In2HfZn3 [P4/mmm, no. 123] | PBEsol | lowest optical phonon at the zone centre (negative if imaginary) 51.12 cm⁻¹
HfZrSnS6 [R3, no. 146] | r2SCAN+D3(BJ) | density 4.674 g/cm³ | mean distance to the nearest neighbour 2.554 Å | lattice constant a 6.342 Å | lattice constant c 17.77 Å | mean distance from the Zr site to its 6 nearest neighbours 2.574 Å
ZnAl2GeN4 [Pm, no. 6] | HSE06 | computed smallest direct gap 2.963 eV
Ti8CO [Fm-3m, no. 225] | r2SCAN | density of states within about 0.4 eV of the Fermi level 0.987 states/eV per atom | highest zone-centre vibration of the computed cell 631.2 cm⁻¹ | energy of mixing from Ti4O and Ti4C in the Pm-3m structure -26.86 meV/atom